First-principles data

Q: What does r²SCAN+rVV10 give for the reaction Si-N + H2S → Si-SH + H-N of one molecule with one Si-N bond in non-crystalline SiCN hydrogenated to 39 at.% H (cell formula Si36N22C28H54) (at one 1.81 Å bond picked as typical, with the attacked Si bonded to 1 H, 1 N and 2 C, and the leaving N to 3 Si at angles of 109° and 123° to the bond, with the molecule beside it, before it reacts) (remark: the glass is a bond-switching model)?
A: The d(Si–N) between the attacked and leaving atoms is 1.80 Å, the Si–S distance (attacked atom to the molecule's S) is 5.36 Å, the distance of the transferred hydrogen atom from the molecule's sulfur atom is 1.35 Å and the separation between the departing nitrogen and the hydrogen being transferred is 5.35 Å.

Task: estimate the r²SCAN+rVV10 result for (Zn, Si)-codoped w-AlN with Zn on 8.33% and Si on 8.33% of cation sites (film orientation (0001), +3% biaxial strain, single quasi-random Al40Zn4Si4N48 supercell, mono-domain) (remark: not checked against measurements).
Answer: elastic constant C11 340 GPa, elastic constant C12 96 GPa, elastic constant C13 104 GPa, elastic constant C33 294 GPa and elastic constant C44 125 GPa

Q: What does PBEsol give for a substitutional Rh impurity at the Si site in 4H-SiC (4H, hexagonal Si site, charge state +1) (remark: from a small supercell, whose images affect the defect strongly)?
A: The shortest Rh–C distance around Rh (×3) is 1.97 Å, the force constant k of the Rh–C stretch (3 nearest C atoms) is 10.4 eV/Å², the 4th shortest Rh–C interatomic distance is 1.99 Å and the spring constant along the line from rhodium to the 4th closest carbon atom is 10.2 eV/Å².

Task: estimate the r²SCAN-D4//ωB97X-D3(BJ) result for dissociative electron attachment to gas-phase ZrI2 yielding ZrI⁻ + I (remark: not checked against measurements).
Answer: 0 K thermochemical threshold energy 2.81 eV

Task: estimate the rev-vdW-DF2 result for CH3NHC(ads) on Co(0001).
Answer: net atoms-in-molecules (AIM) charge of the adsorbate -0.27 e, ΔΦ upon adsorption (1 adsorbate per 0.85 nm²) -1.11 eV and upper end of the adsorbate's harmonic vibrational spectrum 3433 cm^-1

Task: estimate the r²SCAN ΔSCF result for a substitutional C impurity at the Si site in quartz (SiO2) (space group P3_221, trigonal) (charge 0, atom: Si with 4 O at 1.62 to 1.64 Å, 2.9 Å from the defect) (remark: such values missed their lab check; the frozen core may make Si's shifts 10 to 20% too large).
Answer: Si 2p XPS chemical shift relative to the defect-free host 0.25 eV, initial-state component of the silicon 2p XPS chemical shift, referenced to the defect-free host 0.31 eV and final-state term of the Si 2p CLS (referenced to the defect-free bulk) -0.06 eV

Task: estimate the r²SCAN-D4/SMD//B3LYP-D4 result for aqueous-phase rupture of the Ge–O linkage in Ge(OH)2F-OSiH3, a cluster mimicking the oxide on SiGe, by the OH⁻ anion (microsolvated by 3 extra waters, 1 mol/L etchant, associative route) (remark: this method missed its lab check; the change with temperature is unreliable).
Answer: log10 of the per-bond transition state theory rate in s⁻¹ at 80 °C in 1 M etchant 6.1

Q: What does ωB97M-V//ωB97X-D3(BJ) give for the GeCl2(OSiH3) + Cl⁺ dissociation channel of isolated GeCl3(OSiH3)⁺ (remark: not checked against measurements; the ion is at best metastable)?
A: The ΔE_diss(0 K) is 6.35 eV.